isoferroplatinum (FePt3) by r²SCAN (remark: not the ground state) => DOS within ~0.2 eV of E_F 0.753 states/eV per atom, mean magnitude of the group velocity on the Fermi surface 4.193 10⁵ m/s, spin polarization near the Fermi level -26.23 %, maximum local spin moment 3.512 Bohr magnetons; vs experiment: ordered moment = 3.3 μB (Cu3Au type, for Fe, atomically ordered, neutron diffraction)